Task: estimate the mBEEF result for the magnesium manganese arsenide Mg6MnAs2 (P3) (remark: doubtful: it includes the strain energy of another functional's geometry).
Answer: E_rel (reference: P-62m ordering, 50% unlike pairs) 31.90 meV/atom

Q: What does rMS-RPBEl give for the Hf-Sn-Bi compound Hf6SnBi2 (P-62m) (P-62m atomic arrangement with 42% mixed pairs) (remark: doubtful: it includes the strain energy of another functional's geometry)?
A: The E_rel (reference: P-62m ordering, 50% unlike pairs) is 28.51 meV/atom.